Computed values

Formula & Space group & Case & Method & Remark & Result \\
\hline
BaPdP & P213 & neutral Ba vacancy, 24-atom cell, from the pure elements & hybrid DFT (HSE06) & doubtful: it includes the strain energy of another functional's geometry & defect formation energy 3.17 eV \\
trigonal Ba₆Pd₂Zn(112̄0) surface & P3̄1m & 7.9 Å thick film & hybrid DFT (HSE06) & - & density of states within about 0.2 eV of the Fermi level 0.686 states/eV per atom \\